compound & case & functional & remark & 0 K thermochemical limit for the reaction [eV] \\
\hline
gas-phase ion-pair formation e⁻ + MoCpF2 → MoCpF⁺ + F⁻ + e⁻ & - & CCSD(T)//ωB97X-D3(BJ) & not checked against measurements; a ground state's spin is unsure & 8.10 \\
gas-phase dissociative electron attachment e⁻ + TeH(NEt2) → TeH + NEt2⁻ & - & ωB97M-V//ωB97X-D3(BJ) & not checked against measurements & 0.92 \\
the gas-phase dissociative ionization e⁻ + MoCl5(py) → MoCl4(py)⁺ + Cl + 2 e⁻ & py: pyridine & PBE0-D3(BJ)//ωB97X-D3(BJ) & not checked against measurements & 9.82 \\
the gas-phase ion-pair formation e⁻ + Co(OAc)3 → Co(OAc)2⁺ + OAc⁻ + e⁻ & - & PBE0-D3(BJ)//ωB97X-D3(BJ) & not checked against measurements & 7.42 \\
gas-phase dissociative electron attachment e⁻ + SbCl3(NHMe2) → SbCl2(NHMe2)⁻ + Cl & - & B2GP-PLYP-D3(BJ)//ωB97X-D3(BJ) & not checked against measurements & 1.62 \\
gas-phase dissociative electron attachment e⁻ + Sc(tBu)Cl2 → Sc(tBu)Cl⁻ (rearranged) + Cl & - & CCSD(T)//ωB97X-D3(BJ) & not checked against measurements; spin-contaminated & 4.39 \\
the gas-phase dissociative electron attachment e⁻ + BMe2(OSiMe3) → BMe(OSiMe3) + CH3⁻ & - & CCSD(T)//ωB97X-D3(BJ) & not checked against measurements & 4.25 \\
gas-phase dissociative electron attachment e⁻ + ZnMe(OAc) → Zn(OAc)⁻ (rearranged) + CH3 & - & CCSD(T)//ωB97X-D3(BJ) & not checked against measurements & 1.46 \\
gas-phase BCl2⁺ production via e⁻ + BCl2(NiPr2) → BCl2⁺ + NiPr2 + 2e⁻ & - & r²SCAN-D4//ωB97X-D3(BJ) & not checked against measurements & 12.26 \\
the gas-phase ion-pair formation e⁻ + YCl2(OiPr) → YCl2⁻ + OiPr⁺ (rearranged) + e⁻ & - & CCSD(T)//ωB97X-D3(BJ) & not checked against measurements & 9.28 \\
gas-phase dissociative ionization e⁻ + Ti(GeH3)(NMe2)3 → Ti(NMe2)3⁺ + GeH3 + 2 e⁻ & - & B2GP-PLYP-D3(BJ)//ωB97X-D3(BJ) & not checked against measurements & 8.14 \\
gas-phase dissociative electron attachment e⁻ + Nb(SiMe3)Cl4 → NbCl4⁻ + SiMe3 & - & PBE0-D3(BJ)//ωB97X-D3(BJ) & not checked against measurements & -0.98 \\
gas-phase dissociative ionization e⁻ + V(NtBu)F3 → VF3⁺ + NtBu + 2 e⁻ & - & r²SCAN-D4//ωB97X-D3(BJ) & not checked against measurements; the double hybrid and the other functionals disagree & 13.84 \\
gas-phase ion-pair formation e⁻ + MnCp(CO)2(N2) → Mn(CO)2(N2)⁺ + Cp⁻ + e⁻ & - & ωB97M-V//ωB97X-D3(BJ) & not checked against measurements & 8.47 \\
electron-impact cracking of NbF5(OH2) gas to NbF4(OH2)⁺ + F + 2e⁻ & - & CCSD(T)//ωB97X-D3(BJ) & not checked against measurements & 12.74 \\
gas-phase negative ion formation via e⁻ + BCl2(NC4H8) → BCl(NC4H8) + Cl⁻ & ligand: pyrrolidino & CCSD(T)//ωB97X-D3(BJ) & not checked against measurements & 1.67 \\